Computed values

According to PBEsol on HSE06 geometries, the Cr$_{Si}$ defect in Si$_{2}$N$_{2}$O in Cmc2$_{1}$ (charge -2, spin 2, about C1 symmetry, nucleus: Si with 1 O at 1.65 Å and 3 N at 1.65 to 1.76 Å, 3.22 Å from the atom with the most spin) has a spin-up minus spin-down electron count in the atom's Voronoi cell of 0.013 electrons.
At the r2SCAN+rVV10 level, a free-standing (001) film of 6 cation layers cut from antipolar orthorhombic (Pbca) ZrO2 (indexed on a 10.1 × 5.3 × 5.1 Å cell, bare, doped with 2 Y for Zr and 1 O vacancy per 53 Å² cell, dopants in the second cation layer) (remark: not checked against measurements) shows an E$_{sol}$ (from bixbyite Y$_{2}$O$_{3}$, releasing m-ZrO$_{2}$) of -0.165 eV per Y and a doping-induced change in the vacuum level difference (dopant-side surface minus opposite surface) of 1.09 eV.
According to r2SCAN+rVV10, a polar Pca2_1 Hf$_{0.5}$Zr$_{0.5}$O$_{2}$(001) slab between the O faces of two RuO$_{2}$(100) electrodes shorted together (8 cation planes thick, ordered alloy, rutile RuO2 strained to fit the film, abrupt single-domain model, polarization counted from cubic fluorite, with 1 O removed for each outermost cation at its top interface, polarized toward the top interface) (remark: not checked against measurements; an electrode reconstructed) has an internal electric field along the film normal (positive along the polarization) of -6.7 MV/cm.
According to r2SCAN-D4/SMD//B3LYP-D4, the NH$_{3}$-aided breaking of the Si-Si bond by H2O under aqueous conditions in silicon modeled as the cluster SiH(OH)$_{2}$-SiH$_{3}$ (associative pathway, 3 additional explicit waters, etchant concentration 1 mol/L) (remark: this method missed its lab check; in ωB97M-V/SMD it lies below a neighboring minimum, so is no barrier from that side) has a first transition-state free energy referenced to the reactants at infinite separation (silicon–oxygen bond formation, 25 °C) of 45.2 kJ/mol and a ΔG of TS2 vs. separated reactants (H transfer, 25 °C) of 36.4 kJ/mol.